ordered Ta0.5Nb0.5C (space group No. 129), neutral niobium antisite on the tantalum site, 32-atom simulation cell / r2SCAN-L / density of states N(E) averaged over approximately E_F ± 0.4 eV 0.346 states/eV per atom
MgPt6Sn (space group P4/mmm), neutral Pt-on-Sn antisite, 32-atom cell / mBEEF / density of states N(E) averaged over approximately E_F ± 0.4 eV 0.771 states/eV per atom
L21 Co2FeAl, iridium at the cobalt position, on 1 of 16 sublattice sites / DFT (PBEsol) / density of states N(E) averaged over approximately E_F ± 0.4 eV 0.475 states/eV per atom / degree of spin polarisation around E_F -11.33 % / total spin magnetic moment of the cell 39.46 μ_B / largest local spin magnetic moment μ_spin 2.765 μ_B
Ti2BN (space group No. 63) / HSE12 / density of states N(E) averaged over approximately E_F ± 0.4 eV 0.243 states/eV per atom
Au3Sn2Sb2 (space group No. 12), silver at the gold position (7-fold site), on 1 of 12 sublattice sites / DFT (r2SCAN) / density of states N(E) averaged over approximately E_F ± 0.4 eV 0.405 states/eV per atom
Co5Cu2 (space group P3m1) / DFT (r2SCAN) / density of states N(E) averaged over approximately E_F ± 0.4 eV 0.669 states/eV per atom / degree of spin polarisation around E_F -59.49 % / largest local spin magnetic moment μ_spin 1.892 μ_B
Ba2Pd6SiP (space group R-3m), neutral Si-on-Pd antisite, 30-atom cell / DFT (LDA) / density of states N(E) averaged over approximately E_F ± 0.4 eV 0.372 states/eV per atom
Mo3B2 (space group No. 127), lithium at the molybdenum position (12-fold site), on 1 of 18 sublattice sites / SG4 / density of states N(E) averaged over approximately E_F ± 0.4 eV 0.469 states/eV per atom
PtPdSi (space group P4/nmm) / DFT (PBEsol) / density of states N(E) averaged over approximately E_F ± 0.4 eV 0.222 states/eV per atom
Mg2ZnGa9 (space group No. 123) / r2SCAN+SOC / density of states N(E) averaged over approximately E_F ± 0.4 eV 0.330 states/eV per atom
Lu5Ge3C (space group No. 193), neutral germanium antisite on the carbon site, 36-atom simulation cell / hybrid DFT (HSE06) / density of states N(E) averaged over approximately E_F ± 0.4 eV 0.316 states/eV per atom
CrIr2Zn (space group No. 123), neutral zinc antisite on the chromium site, 32-atom simulation cell / DFT (r2SCAN) / density of states N(E) averaged over approximately E_F ± 0.4 eV 0.672 states/eV per atom
ordered Si0.5Ge0.25Sn0.25 (space group No. 25) / DFT (LDA) / density of states N(E) averaged over approximately E_F ± 0.4 eV 0.123 states/eV per atom
Ta8Mo (space group No. 139), neutral carbon in an interstitial position, 27-atom simulation cell / DFT (r2SCAN) (remark: doubtful) / density of states N(E) averaged over approximately E_F ± 0.4 eV 1.013 states/eV per atom
Ag5Al7 (space group Pm), neutral Ag vacancy (site 2 of 5), 24-atom cell / r2SCAN+D3(BJ) / density of states N(E) averaged over approximately E_F ± 0.4 eV 0.311 states/eV per atom
ZrNbGe2Sb2 (space group No. 99), neutral niobium antisite on the zirconium site, 24-atom simulation cell / DFT (LDA) / density of states N(E) averaged over approximately E_F ± 0.4 eV 0.326 states/eV per atom
ordered SrMg0.25Zn0.75 (space group No. 25) / r2SCAN+rVV10 / density of states N(E) averaged over approximately E_F ± 0.4 eV 0.848 states/eV per atom
CmPt2 (space group Fd-3m), neutral Pt-on-Cm antisite, 24-atom cell / DFT (PBEsol) / density of states N(E) averaged over approximately E_F ± 0.4 eV 0.588 states/eV per atom / degree of spin polarisation around E_F -1.26 % / total spin magnetic moment of the cell 48.29 μ_B / largest local spin magnetic moment μ_spin 6.696 μ_B
MoAl5 (space group No. 167) / DFT (LDA) / density of states N(E) averaged over approximately E_F ± 0.4 eV 0.271 states/eV per atom
Ti5Nb5Mo2 (space group No. 12) / WC / density of states N(E) averaged over approximately E_F ± 0.4 eV 1.468 states/eV per atom
Ti3Rh2Au (space group P4/mmm), Mn substituting for Ti (next to 8 Rh and 4 Ti), 1 in 12 / HSE03 / density of states N(E) averaged over approximately E_F ± 0.4 eV 0.514 states/eV per atom / degree of spin polarisation around E_F 19.56 % / total spin magnetic moment of the cell 13.9 μ_B / largest local spin magnetic moment μ_spin 4.300 μ_B
Mg2Sc2Au3Zn (space group No. 115), neutral gold antisite on the zinc site, 32-atom simulation cell / hybrid DFT (HSE06) / density of states N(E) averaged over approximately E_F ± 0.4 eV 0.408 states/eV per atom
As10Te3 (space group No. 166) / MS-B86bl / density of states N(E) averaged over approximately E_F ± 0.4 eV 0.164 states/eV per atom
ScCu4Al (space group No. 216), neutral copper antisite on the scandium site, 24-atom simulation cell / DFT (r2SCAN) / density of states N(E) averaged over approximately E_F ± 0.4 eV 0.365 states/eV per atom